Relaxed structures from a DFT study of a Ga vacancy near the interface of pseudomorphic Al0.5Ga0.5N on GaN(0001)

They can include metastable forms and reference structures, such as a clean host or a free molecule. Learned potentials proposed many of the starting structures, and made any amorphous part.

A periodic cell (Al40Ga119N160, charge -3), relaxed in HSE06:
319
Lattice="12.7344 0 0 0 11.0283 0 0 0 25.6158" pbc="T T T"
N 0.002 1.84 0.714
N 3.181 1.838 0.667
N 6.369 1.84 0.714
N 9.549 1.838 0.673
N 1.589 4.595 0.667
N 4.777 4.598 0.711
N 7.957 4.595 0.672
N 11.144 4.598 0.716
N 3.185 7.354 0.713
N 6.365 7.352 0.671
N 9.553 7.355 0.719
N 12.732 7.352 0.671
N 1.593 10.112 0.714
N 4.774 10.109 0.67
N 7.961 10.111 0.719
N 11.14 10.109 0.674
Ga 1.597 0.923 1.345
Ga 4.769 0.918 1.331
Ga 7.963 0.923 1.347
Ga 11.138 0.917 1.334
Ga 0.005 3.681 1.345
Ga 3.178 3.675 1.329
Ga 6.371 3.681 1.345
Ga 9.546 3.675 1.334
Ga 1.587 6.431 1.331
Ga 4.78 6.437 1.345
Ga 7.953 6.431 1.335
Ga 11.148 6.437 1.348
Ga 3.188 9.194 1.344
Ga 6.361 9.188 1.334
Ga 12.73 9.188 1.334
Ga 9.556 9.194 1.351
N 1.594 0.921 3.291
N 4.774 0.919 3.282
N 7.962 0.92 3.295
N 11.14 0.918 3.287
N 0.002 3.679 3.291
N 3.182 3.677 3.279
N 6.37 3.679 3.291
N 9.549 3.676 3.287
N 1.59 6.434 3.283
N 4.778 6.437 3.291
N 7.958 6.434 3.288
N 11.144 6.436 3.296
N 3.185 9.194 3.29
N 6.366 9.191 3.287
N 9.553 9.192 3.3
N 12.732 9.191 3.287
Ga 0 1.839 3.937
Ga 3.185 1.842 3.941
Ga 6.366 1.839 3.936
Ga 9.552 1.84 3.944
Ga 1.595 4.597 3.941
Ga 4.773 4.596 3.938
Ga 7.96 4.597 3.943
Ga 11.143 4.596 3.941
Ga 0.002 7.354 3.944
Ga 3.183 7.355 3.937
Ga 6.368 7.354 3.943
Ga 9.55 7.351 3.945
Ga 1.592 10.111 3.939
Ga 4.775 10.112 3.942
Ga 7.957 10.11 3.942
Ga 11.145 10.111 3.946
N 3.185 1.84 5.878
N 6.37 1.838 5.876
N 9.552 1.84 5.89
N 12.733 1.838 5.877
N 1.593 4.598 5.878
N 4.776 4.598 5.877
N 7.962 4.597 5.886
N 11.142 4.597 5.885
N -0.001 7.355 5.887
N 3.184 7.358 5.877
N 6.37 7.355 5.886
N 9.551 7.352 5.893
N 1.592 10.11 5.883
N 4.776 10.11 5.884
N 7.959 10.11 5.89
N 11.144 10.11 5.892
Ga 1.594 0.924 6.543
Ga 4.774 0.924 6.542
Ga 7.956 0.923 6.543
Ga 11.147 0.923 6.544
Ga 0.005 3.677 6.543
Ga 6.363 3.677 6.542
Ga 9.552 3.68 6.547
Ga 1.597 6.434 6.543
Ga 4.772 6.434 6.543
Ga 7.956 6.432 6.547
Ga 11.147 6.432 6.548
Ga 0.005 9.191 6.548
Ga 3.184 9.193 6.548
Ga 6.364 9.191 6.547
Ga 9.551 9.19 6.545
Ga 3.185 3.678 6.555
N 1.583 0.923 8.47
N 4.786 0.923 8.467
N 7.963 0.918 8.488
N 11.141 0.918 8.487
N 3.185 3.679 8.472
N 6.372 3.67 8.468
N 9.553 3.679 8.488
N 12.732 3.67 8.47
N 1.598 6.446 8.468
N 4.77 6.446 8.469
N 7.957 6.431 8.491
N 11.147 6.431 8.494
N 0.001 9.191 8.489
N 3.184 9.204 8.491
N 6.368 9.192 8.488
N 9.551 9.186 8.492
Ga 0.01 1.845 9.138
Ga 6.357 1.844 9.136
Ga 9.553 1.842 9.134
Ga 7.946 4.587 9.147
Ga 0.018 7.346 9.15
Ga 6.354 7.346 9.148
Ga 9.551 7.343 9.141
Ga 3.183 7.354 9.14
Ga 4.774 10.13 9.149
Ga 7.955 10.109 9.137
Ga 11.149 10.11 9.135
Ga 3.186 1.858 9.191
Ga 1.61 4.593 9.191
Ga 4.76 4.592 9.192
Ga 11.159 4.585 9.152
Ga 1.594 10.129 9.152
N 3.187 1.67 11.03
N 1.448 4.689 11.03
N 4.925 4.688 11.031
N 6.375 1.833 11.086
N 9.554 1.835 11.086
N 12.725 1.834 11.089
N 7.99 4.584 11.09
N 11.118 4.581 11.098
N 9.55 7.349 11.094
N 3.182 7.369 11.088
N 6.392 7.383 11.09
N 12.717 7.382 11.092
N 1.564 10.091 11.099
N 4.804 10.092 11.093
N 7.969 10.117 11.091
N 11.134 10.12 11.086
Ga 4.738 0.95 11.714
Ga 7.954 0.93 11.713
Ga 11.149 0.928 11.724
Ga 1.631 0.954 11.705
Ga 0.055 3.694 11.705
Ga 6.323 3.694 11.7
Ga 9.55 3.673 11.728
Ga 1.601 6.394 11.713
Ga 4.769 6.399 11.698
Ga 7.945 6.417 11.713
Ga 11.159 6.419 11.704
Ga 3.186 9.203 11.704
Ga 6.373 9.191 11.726
Ga 9.553 9.189 11.712
Ga 12.726 9.191 11.728
N 1.616 0.932 13.682
N 4.753 0.895 13.705
N 7.992 0.938 13.677
N 11.11 0.903 13.702
N 0.023 3.693 13.682
N 6.407 3.692 13.674
N 9.52 3.655 13.706
N 1.557 6.428 13.704
N 7.93 6.414 13.697
N 11.171 6.449 13.675
N 4.81 6.465 13.674
N 3.214 9.212 13.676
N 6.345 9.175 13.705
N 9.581 9.208 13.675
N 12.695 9.176 13.706
N 3.151 3.659 14.043
Ga 4.75 4.584 14.235
Ga 0.015 1.848 14.274
Ga 6.356 1.848 14.271
Al 9.549 1.839 14.268
Al 3.184 1.862 14.259
Al 1.612 4.587 14.259
Al 7.95 4.589 14.262
Ga 11.152 4.59 14.274
Ga 3.185 7.347 14.266
Al 6.361 7.348 14.261
Ga 9.552 7.348 14.272
Al 0.003 7.35 14.262
Ga 1.595 10.118 14.272
Al 4.774 10.115 14.261
Ga 7.959 10.114 14.278
Al 11.141 10.112 14.268
N 3.149 1.758 16.205
N 9.517 1.819 16.176
N 1.504 4.607 16.205
N 7.932 4.577 16.174
N 6.342 7.339 16.173
N 12.689 7.341 16.174
N 9.577 7.371 16.247
N 4.748 10.079 16.174
N 11.104 10.094 16.175
N 0.025 1.854 16.256
N 6.397 1.854 16.252
N 4.843 4.636 16.271
N 11.157 4.613 16.252
N 3.211 7.37 16.25
N 1.612 10.114 16.252
N 7.99 10.128 16.251
Ga 3.172 3.671 16.637
Al 1.594 0.911 16.801
Ga 4.766 0.906 16.8
Al 7.959 0.925 16.796
Ga 11.134 0.917 16.799
Al 6.369 3.684 16.794
Ga 9.538 3.673 16.798
Al 12.729 3.683 16.802
Ga 1.576 6.433 16.799
Al 4.783 6.434 16.792
Ga 7.947 6.426 16.794
Al 11.145 6.435 16.794
Al 3.187 9.189 16.791
Ga 6.359 9.183 16.796
Al 9.553 9.193 16.796
Ga 12.721 9.184 16.796
N 1.614 0.933 18.709
N 7.994 0.937 18.702
N 0.021 3.691 18.71
N 3.148 3.657 18.724
N 6.407 3.692 18.705
N 4.809 6.463 18.704
N 11.173 6.453 18.702
N 3.216 9.213 18.701
N 9.583 9.209 18.702
N 4.75 0.896 18.778
N 11.105 0.899 18.773
N 9.516 3.657 18.774
N 1.557 6.425 18.777
N 7.927 6.414 18.771
N 6.337 9.172 18.772
N 12.697 9.172 18.773
Ga 0.004 1.841 19.325
Al 3.176 1.849 19.293
Ga 6.373 1.843 19.322
Al 9.543 1.835 19.326
Al 1.596 4.586 19.293
Ga 4.765 4.591 19.286
Al 7.95 4.591 19.326
Ga 11.147 4.599 19.326
Al 6.36 7.349 19.325
Al 12.727 7.349 19.326
Ga 3.19 7.359 19.32
Ga 9.556 7.355 19.324
Ga 1.597 10.113 19.323
Al 4.769 10.107 19.325
Ga 7.965 10.114 19.324
Al 11.135 10.106 19.326
N 3.147 1.819 21.209
N 9.514 1.818 21.227
N 1.556 4.575 21.209
N 7.924 4.577 21.227
N 6.333 7.333 21.226
N 12.695 7.333 21.227
N 4.739 10.087 21.226
N 11.105 10.089 21.227
N 0.027 1.855 21.297
N 6.398 1.855 21.296
N 4.804 4.613 21.279
N 11.17 4.615 21.297
N 3.213 7.371 21.295
N 9.58 7.371 21.296
N 1.621 10.125 21.296
N 7.989 10.128 21.296
Al 1.598 0.924 21.847
Ga 4.761 0.916 21.844
Al 0.007 3.681 21.848
Ga 3.174 3.672 21.836
Al 6.367 3.681 21.847
Ga 1.582 6.424 21.843
Al 4.779 6.432 21.846
Al 7.962 0.923 21.857
Ga 11.132 0.914 21.855
Ga 9.539 3.671 21.855
Ga 7.948 6.428 21.854
Al 11.146 6.437 21.857
Al 3.187 9.192 21.855
Ga 6.356 9.185 21.854
Al 9.554 9.194 21.858
Ga 12.724 9.185 21.854
N 1.627 0.941 23.749
N 0.035 3.698 23.75
N 6.402 3.698 23.749
N 4.811 6.454 23.749
N 4.74 0.901 23.811
N 7.994 0.94 23.756
N 11.107 0.9 23.818
N 3.149 3.657 23.807
N 9.516 3.657 23.818
N 1.557 6.414 23.811
N 7.925 6.415 23.817
N 11.176 6.455 23.756
N 3.218 9.212 23.754
N 6.333 9.171 23.817
N 9.585 9.211 23.756
N 12.699 9.172 23.817
Ga 0.006 1.843 24.378
Al 3.18 1.838 24.384
Ga 6.37 1.843 24.378
Al 9.547 1.837 24.392
Al 1.589 4.594 24.385
Ga 4.779 4.598 24.376
Al 7.954 4.594 24.39
Ga 11.148 4.599 24.381
Ga 3.188 7.355 24.377
Al 6.362 7.35 24.389
Ga 9.555 7.356 24.385
Al 12.731 7.351 24.39
Ga 1.597 10.114 24.38
Al 4.771 10.109 24.388
Ga 7.963 10.113 24.384
Al 11.139 10.108 24.393

A periodic cell (Al40Ga119N160, charge +4, net moment 1 μB), relaxed in HSE06:
319
Lattice="12.7344 0 0 0 11.0283 0 0 0 25.6158" pbc="T T T"
N 0.004 1.84 0.727
N 3.184 1.84 0.69
N 6.372 1.841 0.732
N 9.554 1.837 0.685
N 1.594 4.595 0.69
N 4.781 4.598 0.737
N 7.96 4.593 0.689
N 11.149 4.598 0.726
N 0.001 7.353 0.685
N 3.189 7.356 0.733
N 6.367 7.352 0.689
N 9.558 7.353 0.727
N 1.596 10.112 0.728
N 4.775 10.109 0.684
N 7.964 10.111 0.727
N 11.146 10.109 0.686
Ga 1.603 0.922 1.346
Ga 4.778 0.915 1.33
Ga 7.975 0.922 1.344
Ga 11.148 0.916 1.335
Ga 0.013 3.678 1.345
Ga 3.187 3.675 1.337
Ga 6.382 3.679 1.349
Ga 9.558 3.673 1.331
Ga 1.593 6.433 1.331
Ga 7.965 6.432 1.328
Ga 11.159 6.436 1.347
Ga 0.004 9.187 1.336
Ga 3.196 9.197 1.349
Ga 6.369 9.191 1.33
Ga 9.566 9.194 1.344
Ga 4.788 6.438 1.351
N 1.598 0.924 3.307
N 4.78 0.92 3.297
N 7.971 0.924 3.305
N 11.153 0.922 3.302
N 0.011 3.678 3.306
N 3.192 3.68 3.313
N 6.379 3.681 3.321
N 9.565 3.678 3.297
N 1.596 6.437 3.298
N 4.784 6.441 3.322
N 7.969 6.439 3.295
N 11.158 6.436 3.308
N 0.008 9.191 3.303
N 3.191 9.2 3.312
N 6.372 9.2 3.297
N 9.563 9.195 3.303
Ga 0.005 1.843 3.939
Ga 3.188 1.834 3.922
Ga 6.372 1.831 3.92
Ga 9.562 1.842 3.93
Ga 1.591 4.604 3.922
Ga 4.784 4.601 3.925
Ga 7.98 4.604 3.918
Ga 11.154 4.598 3.933
Ga 0.009 7.357 3.94
Ga 3.178 7.363 3.924
Ga 6.384 7.366 3.918
Ga 9.563 7.357 3.925
Ga 1.592 10.117 3.937
Ga 4.781 10.117 3.936
Ga 7.968 10.113 3.925
Ga 11.152 10.113 3.934
N 0.015 1.847 5.912
N 3.189 1.836 5.891
N 6.374 1.828 5.895
N 9.565 1.844 5.894
N 1.596 4.605 5.891
N 4.794 4.607 5.941
N 7.993 4.607 5.887
N 11.168 4.599 5.902
N 0.022 7.354 5.908
N 3.179 7.368 5.9
N 6.392 7.375 5.888
N 9.57 7.357 5.889
N 1.597 10.125 5.907
N 4.781 10.126 5.907
N 7.974 10.114 5.89
N 11.158 10.112 5.896
Ga 1.601 0.928 6.542
Ga 4.773 0.932 6.534
Ga 7.981 0.918 6.512
Ga 11.155 0.919 6.521
Ga 0.018 3.682 6.541
Ga 3.163 3.664 6.453
Ga 6.428 3.661 6.452
Ga 9.583 3.679 6.517
Ga 1.6 6.428 6.539
Ga 7.983 6.448 6.508
Ga 11.16 6.439 6.523
Ga 4.79 6.493 6.454
Ga 0.011 9.193 6.529
Ga 3.186 9.21 6.523
Ga 6.38 9.216 6.516
Ga 9.567 9.194 6.515
N 7.966 0.929 8.481
N 11.153 0.916 8.483
N 1.624 0.953 8.531
N 4.753 0.963 8.528
N 0.055 3.684 8.529
N 3.21 3.69 8.46
N 6.416 3.678 8.476
N 9.584 3.682 8.485
N 1.621 6.396 8.531
N 7.975 6.448 8.477
N 11.165 6.436 8.49
N 4.796 6.475 8.48
N 0.022 9.186 8.495
N 3.191 9.203 8.493
N 6.365 9.219 8.486
N 9.561 9.193 8.48
Ga 4.813 4.617 8.64
Ga 6.38 1.833 9.091
Ga 9.568 1.84 9.105
Ga 12.729 1.834 9.126
Ga 8.008 4.618 9.085
Ga 11.179 4.602 9.115
Ga 0.024 7.345 9.123
Ga 3.183 7.372 9.097
Ga 6.404 7.386 9.086
Ga 9.577 7.359 9.11
Ga 1.597 10.127 9.118
Ga 4.772 10.138 9.116
Ga 7.976 10.116 9.097
Ga 11.156 10.104 9.112
Ga 3.182 1.911 9.168
Ga 1.659 4.562 9.169
N 6.35 1.846 11.057
N 9.544 1.841 11.067
N 12.682 1.81 11.078
N 7.992 4.621 11.05
N 11.209 4.589 11.077
N 0.074 7.29 11.083
N 9.57 7.336 11.072
N 3.182 7.363 11.062
N 6.39 7.385 11.052
N 7.968 10.106 11.061
N 11.154 10.076 11.069
N 1.589 10.155 11.078
N 4.742 10.202 11.082
N 3.074 2.158 11.243
N 1.824 4.346 11.245
Ga 7.989 0.885 11.709
Ga 11.116 0.879 11.727
Ga 1.523 0.958 11.748
Ga 0.016 3.605 11.748
Ga 9.63 3.668 11.721
Ga 11.173 6.427 11.717
Ga 7.985 6.455 11.735
Ga 0.013 9.165 11.723
Ga 9.564 9.172 11.71
Ga 3.154 9.262 11.72
Ga 6.367 9.278 11.722
Ga 4.734 1.026 11.755
Ga 6.695 3.513 11.803
N 3.04 3.593 11.784
Ga 1.658 6.365 11.758
Ga 4.789 6.804 11.808
N 3.043 3.594 13.342
N 7.961 0.931 13.647
N 6.378 3.686 13.633
N 4.79 6.441 13.636
N 1.569 0.902 13.669
N 4.719 0.902 13.679
N 11.078 0.881 13.681
N 9.491 3.652 13.669
N 12.711 3.662 13.67
N 1.555 6.394 13.682
N 7.916 6.413 13.677
N 11.16 6.437 13.658
N 12.688 9.149 13.676
N 3.197 9.193 13.653
N 6.315 9.166 13.668
N 9.562 9.197 13.653
Al 3.127 1.791 14.214
Al 1.524 4.572 14.214
Ga 4.718 4.563 14.171
Ga 6.348 1.803 14.313
Al 9.528 1.826 14.278
Ga 12.688 1.812 14.311
Al 7.959 4.609 14.292
Ga 11.114 4.591 14.302
Al 12.711 7.338 14.276
Ga 3.144 7.355 14.314
Al 6.379 7.353 14.291
Ga 9.552 7.352 14.296
Ga 1.561 10.084 14.302
Al 4.753 10.097 14.276
Ga 7.954 10.1 14.296
Al 11.123 10.091 14.277
N 3.127 1.83 16.099
N 1.557 4.55 16.1
N 4.762 4.589 16.128
N 0.003 1.839 16.242
N 6.376 1.847 16.231
N 9.497 1.811 16.159
N 7.905 4.569 16.158
N 11.152 4.602 16.238
N 6.317 7.324 16.157
N 12.691 7.318 16.158
N 3.198 7.359 16.233
N 9.564 7.359 16.236
N 1.607 10.114 16.238
N 4.724 10.086 16.154
N 7.969 10.117 16.234
N 11.095 10.076 16.161
Al 1.579 0.916 16.799
Ga 4.736 0.912 16.804
Al 7.95 0.913 16.818
Ga 11.11 0.897 16.824
Ga 3.153 3.659 16.8
Al 6.345 3.674 16.788
Ga 9.524 3.658 16.824
Al 12.725 3.666 16.799
Ga 1.565 6.405 16.804
Al 4.763 6.417 16.788
Ga 7.938 6.422 16.824
Al 11.134 6.427 16.816
Al 3.174 9.188 16.817
Ga 6.339 9.181 16.822
Al 9.542 9.184 16.816
Ga 12.709 9.171 16.822
N 1.619 0.934 18.685
N 7.976 0.933 18.699
N 0.026 3.692 18.685
N 3.141 3.651 18.744
N 6.378 3.694 18.674
N 4.797 6.434 18.674
N 11.164 6.446 18.7
N 3.207 9.199 18.698
N 9.57 9.203 18.701
N 4.725 0.897 18.751
N 11.097 0.893 18.77
N 9.504 3.651 18.768
N 1.55 6.4 18.752
N 7.914 6.409 18.766
N 6.32 9.164 18.765
N 12.692 9.164 18.768
Al 3.164 1.829 19.337
Ga 6.358 1.84 19.334
Al 9.531 1.828 19.344
Ga 12.733 1.837 19.335
Al 1.575 4.583 19.337
Ga 4.769 4.592 19.342
Al 7.936 4.585 19.336
Ga 11.141 4.593 19.339
Ga 3.182 7.344 19.333
Al 6.346 7.339 19.335
Al 12.719 7.34 19.338
Ga 9.548 7.351 19.345
Ga 1.589 10.109 19.339
Al 4.756 10.101 19.338
Ga 7.954 10.107 19.345
Al 11.125 10.098 19.343
N 3.141 1.816 21.226
N 9.507 1.813 21.233
N 1.552 4.569 21.226
N 7.912 4.569 21.227
N 6.321 7.326 21.226
N 12.695 7.326 21.229
N 4.733 10.088 21.228
N 11.1 10.084 21.233
N 0.024 1.851 21.294
N 6.387 1.853 21.293
N 4.796 4.607 21.296
N 11.166 4.606 21.297
N 3.207 7.363 21.293
N 9.572 7.364 21.302
N 1.615 10.124 21.297
N 7.98 10.122 21.301
Al 1.59 0.918 21.864
Ga 4.757 0.911 21.863
Al 7.955 0.919 21.864
Ga 11.126 0.909 21.862
Al -0.001 3.674 21.863
Ga 3.166 3.666 21.866
Al 6.364 3.675 21.866
Ga 9.532 3.667 21.862
Ga 1.576 6.422 21.863
Al 4.772 6.431 21.866
Ga 7.939 6.422 21.863
Al 11.142 6.431 21.863
Al 3.182 9.189 21.861
Ga 6.348 9.179 21.862
Al 9.549 9.189 21.866
Ga 12.718 9.18 21.862
N 1.624 0.938 23.765
N 4.737 0.899 23.828
N 7.988 0.939 23.765
N 11.106 0.898 23.826
N 0.033 3.695 23.765
N 3.147 3.656 23.83
N 6.396 3.695 23.767
N 9.513 3.656 23.827
N 1.556 6.412 23.828
N 7.92 6.412 23.828
N 4.805 6.451 23.767
N 11.175 6.452 23.764
N 3.214 9.208 23.763
N 6.328 9.168 23.827
N 9.582 9.209 23.767
N 12.698 9.169 23.827
Ga 0 1.839 24.38
Al 3.176 1.836 24.394
Ga 6.367 1.84 24.383
Al 9.544 1.835 24.39
Al 1.585 4.592 24.394
Ga 4.776 4.596 24.386
Al 7.952 4.592 24.392
Ga 11.144 4.596 24.379
Al 6.359 7.349 24.393
Ga 3.184 7.354 24.383
Ga 9.552 7.353 24.379
Al 12.728 7.35 24.39
Ga 1.592 10.11 24.38
Al 4.767 10.106 24.39
Ga 7.959 10.11 24.379
Al 11.137 10.107 24.391
